Simulation summary

When a Zn atom (bonded to 4 O; to 3 O without the defect; 2.18 Å from the defect) at an O vacancy (charge +2; the missing O was bonded to 1 Ga and 2 Zn; nearest metals Zn at 2.2 Å, Ga at 2.3 Å, Zn at 2.5 Å, Zn at 3.1 Å and Ga at 3.7 Å) in low-density a-InGaZnO4 (ρ = 5.53 g/cm³) is calculated with HSE06 on r²SCAN geometries (remark: such values missed their lab check; a learned potential made the glass), the ⁶⁷Zn NMR quadrupolar coupling parameter C_Q is -29.7 MHz.